G0W0@ωB97X-D3(BJ)//ωB97X-D3(BJ) run on gaseous SbMe2(tBu), name: (tert-butyl)dimethylantimony (remark: not checked against measurements) finished: binding energy of occupied level 14, counted from the highest, with levels of like energy grouped = 22.5 eV, binding energy of occupied level 15, counted from the highest, with levels of like energy grouped = 25.2 eV